DFT results

Ar2NaSbF6 (Fm-3m) by hybrid DFT (HSE06) => calculated smallest direct band-gap energy Eg,dir 7.36 eV
HgScC2O6 (R-3) by DFT (r2SCAN) => largest atom-resolved magnetic moment 0.32 μB, magnetic polarization J 0.00 T, energy advantage of parallel spin alignment over the best alternative arrangement -31 meV per magnetic atom
K2Be3SiAs4 (Cm) by DD-RSH-CAM with spin-orbit coupling => calculated energy by which the lowest direct gap exceeds the band gap with the DD-RSH-CAM functional 0.00 eV
KAs2Te (Pnma) by r²SCAN+rVV10 => cell volume per atom 32 A^3/atom
La3Co2Sn4Sb3 (Cmmm) by DFT (r2SCAN) => formation enthalpy -0.6 eV atom⁻¹
W2Mn3Br12 (C2/m) by r²SCAN+U+rVV10 => density 4.97 g cm⁻³
enargite-type Cu3PS4 by r²SCANh => calculated E_gap 2.2 eV
AuCu2CsF8 (C2/m) by DFT (r2SCAN) => net magnetic moment μ 0.0 μ_B/atom